DFT results

cyclo[C(C(CH)(CH$_{2}$))CH(O)CHC(C)CHCH]* → cyclo[C(C(C)(CH$_{2}$))CH(O)CHC(C)CHCH]* + H* on Ru(0001)
functional: harmonic transition-state theory on optB88-vdW//rev-vdW-DF2
remark: the same calculation in rev-vdW-DF2 missed its lab check on barriers
log10 of the forward rate constant in s⁻¹ (200 °C): 8.5
log10 of the forward rate constant in s⁻¹ (300 °C): 9.3
log10 of the forward rate constant in s⁻¹ (400 °C): 9.8
log10 of the backward rate constant in s⁻¹ (300 °C, per site at unit coverages): 7.0

the reaction CH3C(CH2)CH3* + O* → CH3C(CH2)CH2* + OH* on Mo(110)
functional: harmonic transition-state theory on RPBE//rev-vdW-DF2
log10 of the forward rate constant in s⁻¹ (200 °C, per site at unit coverages): -0.4
log10 of the forward rate constant in s⁻¹ (300 °C, per site at unit coverages): 1.9
log10 of the forward rate constant in s⁻¹ (400 °C, per site at unit coverages): 3.6
log10 of the backward rate constant in s⁻¹ (300 °C, per site at unit coverages): 5.3